First-principles data

Crystal	Space group	Case	Method	Remark	Specific surface energy [J/m^2]
Sr₄HfTi₃O₁₂	I4₁/a	(110) slab	DFT-r2SCAN	-	1.25
Rh₂Si₃Te₃	Pc	(100) slab	r2SCAN+rVV10	-	0.59
Na₅Mo₇Si₄N₁₈	P3m1	(0001) slab	DFT-r2SCAN	-	0.04
pyrochlore Ca₂Nb₂O₇	-	(110) slab	DFT-r2SCAN	-	1.43
cubic CdSe	F4̄3m	(100) slab	r2SCAN+rVV10	-	0.58
SrTa₂O₆	R32	(011̄2) slab	DFT-r2SCAN	-	1.24
Hf₂TiOs₂Pd₂	I4/mmm	(001) slab	DFT-PBEsol	-	1.83
PdIn14Ge6S28	P1	(011) surface	DFT-r2SCAN	-	0.25
Lu₃Ru₄Ge₁₃	Pm3̄n	(110) slab	DFT-PBEsol	-	1.26
Rb₆Cu₃MnTa₂Se₄S₈	Fddd	(011) slab	DFT-r2SCAN	-	0.16
Ca₄As₂O	Pnma	(111) slab	r2SCAN+rVV10	may be polar	0.82
Mg3Si2Te6	P-31c	(10-10) surface	DFT-r2SCAN	-	0.33
La₃CBi	Pnma	(012) slab	DFT-r2SCAN	-	0.71
GeSi₂O₆	C2/c	(101) slab	DFT-r2SCAN	-	1.07
RbAl₆O₂N₅	P4̄m2	(001) slab	r2SCAN+rVV10	may be polar	2.60
NaNi2AlO6	P2/m	(001) surface, no spin	r2SCAN+U+rVV10	-	0.27
KPb₃SnV₃O₁₂	P3̄	(0001) slab	DFT-r2SCAN	-	0.24
NaCo₂O₄	P2₁/m	(122̄) slab	r2SCAN+U+rVV10	-	1.25
FeNiP	P6̄2m	(101̄0) slab	DFT-r2SCAN	-	1.60
Sc₂Ti₁₉Al₃₉	Pmmm	(011) slab	DFT-r2SCAN	-	1.89
chalcopyrite LiInTe₂	-	(101) slab	r2SCAN+rVV10	-	0.45
Lu2CdSe4	Pnma	(121) surface	r2SCAN+rVV10	-	0.77
LiOH·H₂O	Ama2	(110) slab	r2SCAN+rVV10	-	0.45
MnAuS₂	P6₃/mmc	(213̄0) slab	DFT-r2SCAN	-	0.43